When BaSrZr2O6 (P4/mmm) (-2.4% biaxial strain in the (110) plane, other dimensions held) is calculated with GGA-PBE, the mean NN distance is 2.225 Å, the shortest center-to-vertex distance in the Ba coordination polyhedron is 2.902 Å and the distance from Ba to its farthest first-shell neighbor is 2.974 Å.

We ran GGA-PBE on LaScAl2O6 (#14) (with the lattice vectors of LuScAl2O6) and found that its mean NN distance is 1.859 Å and its average of the 4 shortest interatomic distances from the La site is 2.342 Å.

We ran r²SCAN on spinel CdY2Se4 (+1.5% shear, axes [110] and [001]) and found that its mean NN distance is 2.725 Å, its shortest center-to-vertex distance in the Se coordination polyhedron is 2.668 Å and its distance from Se to its farthest first-shell neighbor is 2.861 Å.

When FeNi (#221) (with the lattice vectors of FePd) is calculated with GGA-PBEsol, the mean NN distance is 2.598 Å and the average of the 8 shortest interatomic distances from the Ni site is 2.598 Å.